1. the reaction Ru(C6H6)(chd)* → Ru(cyclo[CCHCHCHCHCH])(chd)* + H* on Ru(10-15) precovered with 1.2 chd per nm², 1.69 nm² cell, chd: 1,3-cyclohexadiene: harmonic transition-state theory on rev-vdW-DF2 (remark: this method missed its lab check on clean surfaces' barriers; an adsorbate's ring lies on the surface, and has nearly left its metal; may be too fast, as any rise to the separated fragments isn't counted) log10 of the forward rate constant in s⁻¹ (200 °C) 7.5, log10 of the forward rate constant in s⁻¹ (300 °C) 8.5, log10 of the forward rate constant in s⁻¹ (400 °C) 9.2
2. decomposition of surface-bound OCHCH₂CO to surface-bound OCCH₂CO and hydrogen adatom on Ir(100): harmonic transition-state theory on optB88-vdW//rev-vdW-DF2 (remark: the same calculation in rev-vdW-DF2 missed its lab check on barriers) log10 of the forward rate constant in s⁻¹ (200 °C) 10.1, log10 of the forward rate constant in s⁻¹ (300 °C) 10.7, log10 of the forward rate constant in s⁻¹ (400 °C) 11.1, log10 of the backward rate constant in s⁻¹ (300 °C, per site at unit coverages) 5.2
3. CH₃OH(ad) → CH₂OH(ad) + H(ad) on Mo(110) with toluene precoverage 1.1 nm⁻², surface cell area 1.75 nm²: harmonic transition-state theory on optB88-vdW//rev-vdW-DF2 (remark: the same calculation in rev-vdW-DF2 missed its lab check on clean surfaces' barriers) log10 of the forward rate constant in s⁻¹ (200 °C) 5.1, log10 of the forward rate constant in s⁻¹ (300 °C) 6.3, log10 of the forward rate constant in s⁻¹ (400 °C) 7.1, log10 of the backward rate constant in s⁻¹ (300 °C, per site at unit coverages) 3.4
4. the reaction Rh(acac)(cod)* → Rh(cyclo[CCH2CH2CHCHCH2CH2CH])(acac)* + H* on Rh(211) precovered with 11.2 H per nm², 1.78 nm² cell, acac: acetylacetonate, cod: 1,5-cyclooctadiene: harmonic transition-state theory on rev-vdW-DF2 (remark: this method missed its lab check on clean surfaces' barriers; may be too fast, as any rise to the separated fragments isn't counted) log10 of the forward rate constant in s⁻¹ (200 °C) 11.7, log10 of the forward rate constant in s⁻¹ (300 °C) 12.0, log10 of the forward rate constant in s⁻¹ (400 °C) 12.2, log10 of the reaction probability per collision from the gas (300 °C, if the layer doesn't block it) 0.0
5. the reaction SiBr2N(CH3)2* → N(CH3)2* + SiBr2* on Mo/Si-terminated tetragonal MoSi2(110): harmonic transition-state theory on r2SCAN+rVV10//rev-vdW-DF2 (remark: the same calculation in rev-vdW-DF2 missed its lab check on barriers) log10 of the forward rate constant in s⁻¹ (200 °C) -1.4, log10 of the forward rate constant in s⁻¹ (300 °C) 1.1, log10 of the forward rate constant in s⁻¹ (400 °C) 2.9, log10 of the backward rate constant in s⁻¹ (300 °C, per site at unit coverages) 0.6